DFT results

## trigonal NaCu4S2O2 (space group P3m1)
DFT-PBE results
remark: doubtful: the cell and its end members may not have kept one structure
energy of mixing from NaCu4S4 and NaCu4O4 in the P-3m1 structure: 71.12 meV/atom

## trigonal NaCu4S3O (space group P3m1)
DFT-PBE results
remark: doubtful: the cell and its end members may not have kept one structure
energy of mixing from NaCu4S4 and NaCu4O4 in the P-3m1 structure: 32.49 meV/atom